Calculated properties

When GaInO2 [R-3m] is calculated with DFT-LDA, the theoretical band gap is 0.00 eV.
We ran DFT-LDA on PbSSe2TeZn3 [Cm] and found that its theoretical smallest direct gap is 1.623 eV.
We ran r2SCAN meta-GGA on Hg2SeTe [P3m1] (uniaxial strain ε = +0.75% along [1-100]) and found that its volume is 32.6 Å³ per atom.
We ran HSE06 hybrid DFT on LiScAuAl [F-43m] (on the lattice of LiScAuGa) and found that its theoretical band gap is 0.67 eV.
We ran HSE06 hybrid DFT on ScPO3 [R3m] and found that its theoretical band gap is 5.08 eV.
We ran DFT (PBEsol) on GaMg2Zr [I4/mmm] and found that its formation energy is -0.12 eV per atom.
When C4MoSi2Ti [P3m1] (pressurized to 4 GPa) is calculated with r2SCAN meta-GGA, the change in volume is -1.858 %.
We ran MACE-MPA-0 (machine-learned potential) on BaNi4Si4Sr3 [I4mm] and found that its transverse speed of sound in a polycrystal is 2.217 km/s and its elastic Debye temperature is 255.8 K.
We ran HSE06 hybrid DFT on La2OY2 [P4/mmm] (remark: doubtful: the cell and its end members may not have kept one structure) and found that its energy of mixing from La4O and Y4O in the Pm-3m structure is -89.57 meV/atom.
We ran HSE06 hybrid DFT on Cu2HgSnTe4 [I-42m] and found that its volume is 30.5 Å³ per atom.
When NbTa2W5 [I4/mmm] (lattice parameters set to NbW5Mo2 values) is calculated with DFT (PBEsol), the density of states within about 0.2 eV of the Fermi level is 0.447 states/eV per atom.
When ErSe2Tl [R-3m] is calculated with DFT (PBEsol), the lowest optical phonon at the zone centre (negative if imaginary) is 46.05 cm⁻¹.